DFT results

[r2SCAN with semicore states] amorphous In-Ga mixed oxide with a molar In-to-Ga ratio of 1:2, 24 In atoms, defect-free, quenched sample 6 (remark: such values missed their lab check, which had only other elements; a learned potential made the glass): mean size of the quadrupole coupling C_Q of ¹¹⁵In (over all) = 227 MHz, mean size of the quadrupole coupling C_Q of ¹¹⁵In (over the 9 bonded to 5 O) = 276 MHz, mean size of the quadrupole coupling C_Q of ¹¹⁵In (over the 14 bonded to 6 O) = 208 MHz
[DFT-r2SCAN] a-InGaZnO (In:Ga:Zn = 10:1:1), defect-free (remark: such values missed their lab check, which had only other elements; a learned potential made the glass): mean size of the quadrupole coupling C_Q of ¹¹⁵In (mean over 7 quenched samples) = 201 MHz, mean size of the quadrupole coupling C_Q of ¹¹⁵In (lowest of 7 quenched samples) = 191 MHz, mean size of the quadrupole coupling C_Q of ¹¹⁵In (highest of 7 quenched samples) = 213 MHz, scatter (1σ) of the mean size of the quadrupole coupling C_Q of ¹¹⁵In (over 7 quenched samples) = 8 MHz
[r2SCAN with semicore states] a-InGaZnO (In:Ga:Zn = 2:3:1), 24 In atoms, defect-free, quenched sample 5 (remark: such values missed their lab check, which had only other elements; a learned potential made the glass): mean size of the quadrupole coupling C_Q of ¹¹⁵In (over all) = 217 MHz, mean size of the quadrupole coupling C_Q of ¹¹⁵In (over the 8 bonded to 5 O) = 222 MHz, mean size of the quadrupole coupling C_Q of ¹¹⁵In (over the 16 bonded to 6 O) = 214 MHz
[r2SCAN with semicore states] a-InGaZnO (In:Ga:Zn = 3:1:1), 42 In atoms, defect-free, quenched sample 6 (remark: such values missed their lab check, which had only other elements; a learned potential made the glass): mean size of the quadrupole coupling C_Q of ¹¹⁵In (over all) = 223 MHz, mean size of the quadrupole coupling C_Q of ¹¹⁵In (over the 18 bonded to 5 O) = 257 MHz, mean size of the quadrupole coupling C_Q of ¹¹⁵In (over the 23 bonded to 6 O) = 193 MHz
[LAK on r2SCAN geometries] a-InGaZnO (In:Ga:Zn = 1:1:4), defect-free (remark: such values missed their lab check, which had only other elements; a learned potential made the glass): mean size of the quadrupole coupling C_Q of ¹¹⁵In (mean over 6 quenched samples) = 199 MHz, mean size of the quadrupole coupling C_Q of ¹¹⁵In (lowest of 6 quenched samples) = 171 MHz, mean size of the quadrupole coupling C_Q of ¹¹⁵In (highest of 6 quenched samples) = 233 MHz, scatter (1σ) of the mean size of the quadrupole coupling C_Q of ¹¹⁵In (over 6 quenched samples) = 22 MHz